Calculated properties

cubic PbZrO<sub>3</sub> was studied in PBEsol, where its electron effective mass equals 0.26 electron masses.
Within GFN1-xTB (tight binding), rhombohedral ZrGeSi<sub>4</sub>N<sub>8</sub> (space group R3m) is found to have an electron effective mass of 1.37 electron masses.
tetragonal Cs<sub>2</sub>ScAgCl<sub>6</sub> (space group P4/mmm) was studied in PBEsol (remark: doubtful), where its electron effective mass equals 3.31 electron masses.
cubic LiCdF<sub>3</sub> (space group Pm-3m) was studied in LDA (VWN), where its electron effective mass equals 0.48 electron masses.